| Crystal | Symmetry | Case | Functional | Remark | Result |
|---|---|---|---|---|---|
| InGaZnO₄ with an amorphous structure | - | In atom (bonded to 5 O; to 6 O without the defect; 3.52 Å from the defect) at interstitial H (charge -1; as H on metal; nearest metals Ga at 1.8 Å, In at 1.9 Å, Ga at 2.7 Å, Zn at 3.0 Å and In at 3.1 Å) | DFT (r2SCAN) | such values missed their lab check, which had only other elements; a learned potential made the glass; usually not the lowest form at this charge | nuclear quadrupole interaction constant C_Q(¹¹⁵In) 293 MHz; electric field gradient asymmetry parameter 0.84 |
| [Ta(CH₃O₃S)(OH)₄(H₂O)] species in an aqueous medium | - | octahedral, singlet, ligand bound by 1 sulfuryl O; ligand, in any protonation state: methanesulfonate | B3LYP-D4/C-PCM with 12 explicit outer waters | - | mean bond length from Ta to the ligand's sulfuryl O 2.189 Å; average tantalum–hydroxide bond distance 1.931 angstrom; average Ta–O distance to the coordinated water molecules 2.213 angstrom; number of solute–outer water hydrogen bonds with the solute as donor 5; number of hydrogen bonds accepted from outer-sphere water molecules 4 |
| monoclinic YAl₃N₄ | Cm | carbon incorporated on the yttrium sublattice (CY), alloy with ordered site occupancies | DFT (r2SCAN) | - | net atomic charge of C from Bader analysis, defect charge state +1 1.30 e; net atomic charge of C from Bader analysis, defect charge state -1 0.58 e |
| Mo₂N(001) slab (β phase, Mo/N termination) with CHNH₂ adsorbed | - | - | rev-vdW-DF2 | - | minimum adsorbate–surface C–Mo distance 2.11 angstrom; minimum adsorbate–surface N–Mo distance 2.26 angstrom; C–H bond length in the adsorbate 1.11 angstrom; C–N bond length in the adsorbate 1.49 angstrom; N–H bond length in the adsorbate 1.03 angstrom |
| 2×1-reconstructed Si(100) with OH and H sharing each dimer and no alternation of the OH side along the row | - | reaction O-H* + GaMe3 → O-GaMe2* + CH4 (first ligand exchange), 1.18 nm² supercell | transition-state theory on rev-vdW-DF2//r²SCAN+rVV10 | r2SCAN+rVV10 missed its lab check on barriers | log10 of the rate constant in s⁻¹ from the adsorbed state at 300 °C 7.0; log10 of the rate constant in s⁻¹ from the adsorbed state at 400 °C 7.9 |
| pair of neutral Sb and Cs atoms in vacuum | - | zero of energy at infinitely separated atoms, lowest electronic state obtained | scalar-relativistic Hartree-Fock | not checked against measurements | interaction potential at an internuclear distance of 0.35 Å 10040.3 eV; interaction potential at an internuclear distance of 0.4 Å 7047.8 eV; interaction potential at an internuclear distance of 0.45 Å 5069.3 eV; interaction potential at an internuclear distance of 0.5 Å 3747.2 eV; interaction potential at an internuclear distance of 0.6 Å 2103.5 eV; interaction potential at an internuclear distance of 0.7 Å 1263.9 eV |
| In-Zn-O in the amorphous phase (In:Zn at. ratio 1:2) | - | Zn atom (bonded to 4 O; to 5 O without the defect; 2.10 Å from the defect) at an O vacancy (charge 0; the missing O was bonded to 2 In and 2 Zn; nearest metals In at 2.0 Å, Zn at 2.0 Å, Zn at 2.1 Å, In at 2.4 Å and Zn at 3.4 Å) | DFT (r2SCAN) | not checked against measurements; a learned potential made the glass; it may ionize in a larger cell; with the core hole its sign may differ | ΔEB(Zn 1s, initial state) with respect to the pristine-film Zn average 0.08 eV; initial-state Zn 1s core-level binding energy shift relative to the same atom in the defect-free structure 0.79 eV |
| a-HfO₂ (6.7 OH/nm²) | - | reaction InMe3 → InMe2* + Me* (InMe3 = trimethylindium), in-plane cell area 1.19 nm², pressure of the gas 10 Pa | transition-state theory on rev-vdW-DF2//r²SCAN+rVV10 | this method missed its lab check on sticking probabilities; one patch of a glass that a learned potential made; the saddle may be that of another motion; with estimated vibrations | log10 of the rate constant from the adsorbed state in s⁻¹ at 250 °C 9.1 |